{"formula": "GaAl5As6", "sg": "C222", "xc": "PBEsol", "remark": "without LO-TO splitting", "highest optical phonon frequency at Γ [cm⁻¹]": 383}
{"formula": "Cs5AuI4", "sg": "I4/mmm", "xc": "r²SCAN", "volumetric mass density [g/cm³]": 3.972, "average distance from each atom to its closest neighbor [angstrom]": 3.800, "lattice parameter a [angstrom]": 5.456, "c lattice constant [angstrom]": 38.45, "mean bond length between the I site and its 6 nearest neighbours [angstrom]": 3.866}
{"formula": "Ag2CuPSe4", "sg": "I-4", "xc": "r²SCAN", "average volume per atom [Å3/atom]": 23.3}
{"formula": "MgTi2O4", "sg": "Fd-3m", "xc": "TM", "average volume per atom [Å3/atom]": 10.9}
{"formula": "CsLaTe2O8", "sg": "P-3m1", "xc": "BEEF-vdW", "remark": "doubtful", "directional harmonic mean hole mass ⟨1/mh*⟩⁻¹ [m0]": 3.308}
{"formula": "BaYSe2F", "sg": "P4/mmm", "case": "-1% (001) biaxial strain", "xc": "r²SCAN", "strain along the (001) plane normal [%]": 0.233}
{"formula": "LiSc2TaO6", "sg": "R3", "case": "+1.5% (0001) biaxial strain", "xc": "PBEsol", "computed band-gap energy [eV]": 4.17}
{"formula": "LaPtPb3", "sg": "I4mm", "xc": "HSE06", "density of states within about 0.2 eV of the Fermi energy [states/eV per atom]": 0.289}